CsCl-type NiAl Σ75 (3 -4 0)/(2 -11 10) asymmetric grain boundary (52.2°) decorated with O interstitials, site ranked 2 of 141 from the most stable by a learned potential, 0.81 solute atoms per nm²; RPBE (remark: not checked against measurements; may depend on the cell's size); segregation energy ΔE_seg from the energetically preferred site in bulk NiAl (negative = attractive) -1.69 eV